Simulation summary

Crystal & Symmetry & Functional & Remark & Result \\
\hline
BaSrYVO$_{6}$ & I$\bar{4}$ & HSE & - & formation energy per atom -3.04 eV atom⁻¹ \\
Sc$_{4}$Ga$_{2}$O & I4/mmm & GGA-PBEsol & doubtful: the average over energy may be far from the value at the Fermi level itself, and can even change the other way & near-Fermi-level density of states (DOS, window half-width ≈ 0.2 eV) 0.571 states/eV per atom \\
BaYSe$_{2}$F & P4/mmm & GGA-PBEsol & - & formation energy per atom -2.55 eV atom⁻¹ \\
CaNiSi$_{2}$ & P6$_{3}$/mmc & TM & - & near-Fermi-level density of states (DOS, window half-width ≈ 0.2 eV) 0.317 states/eV per atom; energy relative to the Cmcm phase 9.36 meV per atom \\